Calculated properties

## corundum Al2O3 [R-3c], Pt diffusing interstitially, q=0
DFT-HSE06 results
remark: r2SCAN's barrier changed by +0.32 eV from the smaller supercell to the larger, so it may not be converged in the cell's size
ΔEm for 3D migration: 1.21 eV

## ordered crystalline InGaZnO4, Fe diffusing interstitially, q=+2, unpaired electrons: 4
RPA+ on HSE06's orbitals results
remark: this method missed its lab check
migration energy Em parallel to [0 1 0]: 0.36 eV

## hexagonal La2O3 [P-3m1], In diffusing interstitially, q=+3
DFT-r2SCAN results
remark: The lowest form's or the saddle's largest moves, in the smaller cell and then in HSE06, add up to over 0.8 Å, so HSE06's value is less sure; At the saddle that sets its barrier, HSE06 distorts the whole of the smaller supercell about twice as far as r2SCAN does
barrier to migration along the (0 0 1) plane: 1.45 eV
upper-bound estimate of the three-dimensional migration energy barrier: 2.76 eV

## orthorhombic YF3, Zn diffusing interstitially, q=+2
RPA+ on r2SCAN's orbitals results
remark: this method missed its lab check
migration energy Em parallel to [0 1 0]: 1.51 eV

## cubic BaZrO3, V_{O} migration, ion charge: -2, path: the easiest
HSE06 on a learned potential's paths results
migration barrier: 0.67 eV

## monoclinic HfO2, Fe diffusing interstitially, q=0, unpaired electrons: 2
RPA+ on r2SCAN's orbitals results
remark: this method missed its lab check
hopping barrier within the (1 0 0) plane: 2.59 eV

## diamond-cubic Ge, Li diffusing interstitially, q=+1
DFT-HSE06 results
ΔEm for three-dimensional migration: 0.47 eV

## Ba3SrTa2O9 [P63/mmc], Ba migration by the vacancy mechanism, charge: 2, path: the easiest
HSE06 on a learned potential's paths results
migration barrier: 1.94 eV